Computed values

HSE06 gives substitutional C on the Si site near the SiO₂/4H-SiC(1-100) interface (in 4H-SiC, d = 2.8 Å from interface 1, site CN = 4 (C)) (remark: one site in one model; this method missed its lab check) an isotropic C-13 hyperfine parameter of the atom with the largest spin population, charge -1 of 135.9 MHz.